Simulation summary

- Tl2CrPaS4 (thallium chromium protactinium sulfide) in No. 10: r2SCAN shortest Cr–S distance 2.55 Å, shortest Pa–S distance 2.70 Å, shortest Tl–S distance 3.18 Å
- Tl2CoF4 in C2/m: r2SCAN+U volume 16.8 Å3/atom
- NaTlRuF6 (sodium thallium ruthenium fluoride) in No. 149: r2SCAN effective DOS Nv (T = 300 K) 6.6e+20 cm^-3, energy offset ΔE to the next same-spin valence band 1.85 eV, absolute VBM↑–VBM↓ separation 0.68 eV
- Ca3Al2Sb4 (calcium aluminum antimonide) in No. 58: r2SCAN+rVV10 aluminum electric field gradient (Vzz) -0.78 ×10²¹ V/m², η of the EFG at Al 0.58, magnitude of the Al quadrupole coupling constant 2.77 MHz, position of the highest-frequency peak in the aluminum NQR spectrum 0.787 MHz
- RbFeRu2O8 (rubidium iron ruthenium oxide) in No. 12: HSE06 calculated bandgap energy 1.78 eV
- NaPtO3 (sodium platinum oxide) in No. 148: r2SCAN net spin moment 0.20 μ_B/atom
- RbSrBeCl5 (rubidium strontium beryllium chloride) in No. 15: r2SCAN+rVV10 shifted to the HSE06 gap refractive index (589 nm, nearly ⊥ bc plane) 1.61, principal index of refraction at λ = 589 nm with vibration direction 6° from c 1.62, real part of the refractive index for E ∥ b at 589 nm 1.63
- Mg-Pd-Ag compound Mg3PdAg in No. 63: r2SCAN average Mg Bader charge 1.43 e, average Pd Bader charge -2.47 e, average Ag Bader charge -1.82 e